r2SCAN gives Y₃Ni₄Ga₂ (space group No. 12) a reflectance at 450 nm of 51 %, a reflectance at 550 nm of 55 %, a reflectance at 633 nm of 55 % and a reflectance at 650 nm of 55 %.
r2SCAN predicts that SrCaLa2Co (space group P4/mmm) has a ρλ along the worst axis of 23.9 ×10⁻¹⁶ Ω m².
r²SCAN+rVV10 predicts that the 121Sb Mössbauer spectrum of CsRbAgSb (space group Ama2) has an isomer shift at Sb nuclei (InSb standard) of 1.00 mm/s, a Sb Mössbauer quadrupole coupling constant e²qQ of 4.12 mm/s, a Vzz(Sb) of -9.40 ×10²¹ V/m² and an asymmetry parameter of the electric field gradient at Sb of 0.68.
r2SCAN predicts that LaCu₂Si₂ (space group No. 139) has an average net Bader charge per La atom of 1.51 e, an average net Bader charge per Cu atom of -0.28 e and an average net Bader charge per Si atom of -0.48 e.
r2SCAN predicts that K₂Na₂P₄O₁₂·2H₂O (space group No. 2) has a 44 component of the elastic stiffness tensor in Voigt notation of 16.4 GPa, a 55 component of the elastic stiffness tensor in Voigt notation of 16.8 GPa, a 66 component of the elastic stiffness tensor in Voigt notation of 13.9 GPa, a 14 component of the elastic stiffness tensor in Voigt notation of 0.1 GPa, a 15 component of the elastic stiffness tensor in Voigt notation of 1.0 GPa and a 16 component of the elastic stiffness tensor in Voigt notation of 1.7 GPa.
r2SCAN gives CoAl₂ (space group No. 227) a modulus of rigidity of 83.2 GPa, an elastic modulus of 209 GPa, a Poisson coefficient of 0.26, a D_calc of 4.79 g/cm3, an inverse volume compressibility of 144 GPa and a universal elastic anisotropy (AU) of 0.17.
r²SCAN+U predicts that Li2Co3O6 (space group Cc) has a Co 3d PDOS per atom integrated over occupied states of 7.1, a mean energy of the filled cobalt 3d states measured from the valence band edge of -2.45 eV, an O 2p PDOS per atom integrated over occupied states of 5.0 and a mean energy of the filled oxygen 2p states measured from the valence band edge of -3.20 eV.
r2SCAN predicts that Sc₃HfAl₄ (space group No. 51) has an average net Bader charge per Sc atom of 1.27 e, an average net Bader charge per Hf atom of 0.45 e and an average net Bader charge per Al atom of -1.06 e.
r2SCAN predicts that Mg₂HfTiRh₄ (space group No. 123) has a Drude plasma energy ħΩ_p of 2.49 eV, a root-mean-square Fermi velocity of 4.54 ×10⁵ m/s, a product of resistivity and mean free path of 38.5 ×10⁻¹⁶ Ω m², a ħω_p,min of 2.43 eV, a Drude plasma energy (maximum over directions) of 2.60 eV and a ρλ product along the best axis of 35.7 ×10⁻¹⁶ Ω m².
r2SCAN predicts that YbSc₃(BO₃)₄ (space group No. 2) has an energy above the convex hull of 12 meV atom⁻¹, a cohesion energy of 6.88 eV per atom, a D_calc of 4.35 g/cm3 and a formation enthalpy with spin-orbit coupling of -3.236 eV per atom.
r²SCAN+rVV10 gives C6H8F5NS (space group P-1) a S quadrupolar coupling constant CQ (absolute value) of 24.7 MHz and a highest pure quadrupole resonance frequency of sulfur of 12.4 MHz.
r2SCAN predicts that Sc2MnIn (space group P4/mmm) has a density of electronic states at εF of 0.82 per eV per atom.
r²SCAN+U shifted to the HSE06 gap predicts that CrF₂ (space group No. 14) has a long-wavelength limit of the optical refractive index n∞ of 1.56, an electronic contribution to the dielectric constant of 2.44, a n(589 nm) of 1.58, an optical birefringence (λ → ∞) of 0.016, a birefringence at 589 nm of 0.017 and a νd of 34. Experimentally, it has a refractive index of 1.525 (at 589 nm, greatest principal value).
r²SCAN+rVV10 shifted to the HSE06 gap gives CsRbB2Cl8 (space group P-3) a n(E ⊥ c) at 589 nm of 1.67 and a refractive index nc at 589 nm of 1.66.
r²SCAN+rVV10 shifted to the HSE06 gap predicts that C4H6N7NaO2 (space group P21/c) has a long-wavelength limit of the optical refractive index n∞ of 1.71, an electronic contribution to the dielectric constant of 2.93, a n(589 nm) of 1.74, an optical birefringence (λ → ∞) of 0.235, a birefringence at 589 nm of 0.256 and a νd of 32.
r²SCAN+U predicts that Cu₃Co₄O₁₂ (space group No. 204) has a volume-specific absorption cross-section σ_abs/V of a small sphere in H₂O (400–700 nm) of 9.6 μm²/μm³ and a volume-specific absorption cross-section σ_abs/V of a small sphere in H₂O (700–1350 nm) of 4.0 μm²/μm³.
HSE06 predicts that AgNiP₄O₁₂ (space group No. 15) has a computed bandgap energy of 2.4 eV.
r²SCAN+rVV10 predicts that TlInPaCl₆ (space group No. 163) has an average net Bader charge per Tl atom of 0.80 e, an average net Bader charge per In atom of 0.83 e, an average net Bader charge per Pa atom of 2.48 e and an average net Bader charge per Cl atom of -0.68 e.
r2SCAN gives Na₃Pd₃Cd₂ (space group No. 189) a Pd quadrupolar coupling constant CQ (absolute value) of 119 MHz, a highest pure quadrupole resonance frequency of palladium of 34.1 MHz, a Vzz(Cd) of 1.43 ×10²¹ V/m² and an asymmetry parameter of the electric field gradient at Cd of 0.00.
r2SCAN predicts that Fe₃Sn (space group No. 221) has a real part ε1 of the complex permittivity for 633 nm light of -11 and an imaginary part of the dielectric constant at a wavelength of 633 nm of 19.
r2SCAN predicts that BaRu₂Sn₂B (space group No. 123) has a CIE 1976 lightness of 70, an a* of 5, a b* of -1 and a CIELAB chroma of 5.
r2SCAN predicts that Sc₄GaN₃ (space group No. 194) has a Sc 3d PDOS per atom integrated over occupied states of 1.5, a centroid of the occupied Sc 3d PDOS (EF = 0) of -3.21 eV, a Ga 4s PDOS per atom integrated over occupied states of 1.3, a centroid of the occupied Ga 4s PDOS (EF = 0) of -5.67 eV, a Ga 4p PDOS per atom integrated over occupied states of 2.3 and a centroid of the occupied Ga 4p PDOS (EF = 0) of -1.94 eV.
r²SCAN shifted to the HSE06 gap gives Bi₆TcO₁₂ (space group No. 2) a computed absorption onset relative to the band gap of 0.19 eV, a direct absorption edge (α = 10 μm⁻¹) of 2.37 eV, an absorption coefficient at 589 nm from direct transitions of 1.9 per μm and a photovoltaic efficiency limit of a 0.5 μm film from direct optical transitions of 21.7 %.
r²SCAN+rVV10 predicts that Cs₂PoBr₄Cl₂ (space group No. 139) has a density of states effective mass for electrons of 1.3 m_0, a Nc at 300 K of 3.8e+19 cm⁻³, a gap to the next-higher conduction band of 0.92 eV, a hole mass of 1.7 m_0, a hole DOS effective mass of 3.8 m_0 and a valence band effective density of states Nv at 300 K of 1.9e+20 cm⁻³.